compound & space group & system & theory & ²⁷Al quadrupolar coupling constant [MHz] & Voronoi spin population of the atom [electrons] \\
\hline
wurtzite AlN & P63mc & Ti on Al's site next to Zn on Al's site, charge -1, spin 1/2, about Cs symmetry, nucleus: Al with 4 N at 1.86 to 1.89 Å, 3.01 Å from the atom with the most spin, mean of 2 alike & DD-PBE0 on HSE06 geometries & -3.33 & 0.004 \\